Compound & Symmetry & System & Functional & Remark & Result \\
\hline
BaPd$_{2}$SnSb (barium palladium tin antimonide) & P4/nmm, no. 129 & - & MS-PBEl & - & theoretical band gap 0.00 eV \\
TaN & I41md & neutral N vacancy, 36-atom cell & DD-RSH-CAM & doubtful: the run may have ended in a false, metastable or unconverged electronic or spin state & theoretical gap between filled and empty levels 0.000 eV; largest spin moment on one atom 0.070 μB \\
intermetallic Au$_{4}$Sn$_{2}$Bi$_{3}$ & C2/m, no. 12 & - & r2SCAN meta-GGA & - & volume 25.1 Å³/atom \\
CoPt3Ni2Al6 & C2/m & - & DFT (PBEsol) & - & net spin moment of the cell 1.76 μB; largest spin moment on one atom 0.767 μB \\
VSCl & C2/m, no. 12 & - & DFT-LDA & doubtful: it includes the strain energy of another functional's geometry & formation energy -1.28 eV/atom \\
ordered Mg$_{0.5}$Zn$_{0.5}$Ga$_{2}$O$_{4}$ & R3m, no. 160 & neutral Ga-site vacancy (VGa) (6-fold site), 56-atom simulation cell & r2SCAN meta-GGA & - & net spin moment of the cell 3 μB; largest spin moment on one atom 0.655 μB \\
intermetallic TaNb$_{5}$Ru$_{6}$ & Immm, no. 71 & (001) face, 12.6-Å-thick slab & BEEF-vdW & - & work function 4.62 eV \\
Ir2Sn3 & C2/c & (110) surface, 10.3 Å film & DFT (PBEsol) & - & surface energy 1.29 J/m2 \\
PrAlO$_{3}$ (praseodymium aluminum oxide) & Pm$\bar{3}$m, no. 221 & - & PBEsol+U+SOC & - & net magnetic moment 0.39 μB/atom \\
LaAg3Al & I4mm & - & r2SCAN meta-GGA & - & density of states within about 0.2 eV of the Fermi level 0.744 states/eV per atom \\
Co5Pt3Ni6 & P3m1 & - & PBEsol+DMFT & - & largest lasting moment of a d shell in the paramagnet 1.267 μB; largest instantaneous moment of a d shell 1.776 μB \\
HfRuSi (hafnium ruthenium silicide) & Pnma, no. 62 & (010) face, 8.1-Å-thick slab & r2SCAN meta-GGA & - & mean distance to the nearest neighbour 2.511 Å; distance between the film's outermost nuclei 6.370 Å; shortest distance between two atoms 2.401 Å \\
In2GaAs3 & C2221 & (110) surface, 5.7 Å film & DFT (PBEsol) & - & mean distance to the nearest neighbour 2.572 Å; distance between the film's outermost nuclei 4.593 Å; shortest distance between two atoms 2.457 Å \\
intermetallic Ti$_{5}$In$_{2}$Bi & I4/mmm, no. 139 & - & DFT (PBEsol) & - & density of states within about 0.2 eV of the Fermi level 0.898 states/eV per atom; shear modulus (Hill average) 58.46 GPa; Young's modulus (Hill average) 149.8 GPa; elastic constant C11 158.1 GPa; elastic constant C12 100.5 GPa; elastic constant C13 88.42 GPa \\
Cu$_{2}$P (copper phosphide) & - & film, in (111) orientation,, thickness ≈ 12 Å, Au substituted for the outermost Cu & DFT (PBEsol) & doubtful & work function 4.65 eV \\
GaAl$_{2}$N$_{2}$P & P3m1, no. 156 & (11$\bar{2}$0) face, 8.3-Å-thick slab & HSE06 hybrid DFT & - & theoretical smallest direct gap 1.357 eV \\
intermetallic SrAgIn$_{2}$Sn & I4mm, no. 107 & (100) face, 9.2-Å-thick slab & DFT (PBEsol) & - & surface energy 0.70 J/m2 \\
K$_{2}$HgSiTe$_{4}$ & I$\bar{4}$2m, no. 121 & Al replacing Hg (AlHg), site fraction 1/4 & MACE-MPA-0 (machine-learned potential) & - & substitution energy -0.85 eV \\
CaFe2Ni3 & P6/mmm & - & r2SCAN+rVV10 & - & density of states within about 0.4 eV of the Fermi level 0.510 states/eV per atom; spin polarisation near the Fermi level -48.89 %; largest spin moment on one atom 3.013 μB \\
PdPtSi4 & Fdd2 & - & LAK & doubtful: the k-mesh, or the interpolation on it, may be too coarse & density of states within about 0.4 eV of the Fermi level 0.315 states/eV per atom \\
ordered Hf$_{0.5}$Ti$_{1.5}$CN & P4mm, no. 99 & - & TASK & - & density of states within about 0.4 eV of the Fermi level 0.259 states/eV per atom \\
TiPtSi (titanium platinum silicide) & Pnma, no. 62 & neutral interstitial Li atom (Li$_\text{i}$), 24-atom simulation cell & TPSSh & - & theoretical gap between filled and empty levels 0.000 eV \\
Cs2SrMgBr6 & Fm-3m & - & vdW-DF2 & doubtful: it includes the strain energy of another functional's geometry & formation energy -2.28 eV/atom \\
NbMoRu6 & P4/mmm & W substituting for Nb, 1 in 4 & DFT (PBEsol) & - & substitution energy 0.39 eV \\
intermetallic Ti$_{4}$IrRh & P4/mmm, no. 123 & (101) face, 11.6-Å-thick slab & DFT (PBEsol) & - & theoretical band gap 0.00 eV \\
ordered LaP$_{0.25}$As$_{0.25}$Sb$_{0.5}$ & P2/m, no. 10 & S replacing Sb (SSb) (site 2 of 2), site fraction 1/8 & r2SCAN meta-GGA & - & lattice constant a 7.708 Å; lattice constant b 4.448 Å; lattice constant c 7.757 Å; mean distance from the doped site to its 6 nearest neighbours 3.147 Å; change in volume per atom -1.853 % \\
TeSe2 & C2/m & sheet, 1 layer & HSE06+D3 & - & electron affinity 3.65 eV \\
Pb$_{3}$CdSn$_{2}$Se$_{6}$ (lead cadmium tin selenide) & P1, no. 1 & neutral Se-site vacancy (VSe) (next to 2 Cd, 2 Pb and 2 Sn), supercell size: 24 atoms, reference: pure elements & HSE06 hybrid DFT & - & formation energy 2.07 eV \\
intermetallic NiAu$_{4}$Ag & P4/mmm, no. 123 & - & EAM (force field) & - & bulk modulus 145 GPa \\
Zn5S4Te & I-4 & - & BEEF-vdW & - & hole mass (harmonic mean over directions) 0.378 m_e \\
intermetallic Cu$_{5}$Al$_{2}$ & R$\bar{3}$m, no. 166 & (0001) face, 14.3-Å-thick slab & BEEF-vdW & - & work function 5.03 eV \\
Pb$_{5}$CdS$_{6}$ (lead cadmium sulfide) & C2/m, no. 12 & (010) face, 12.3-Å-thick slab & HSE06 hybrid DFT & - & electron affinity 3.04 eV \\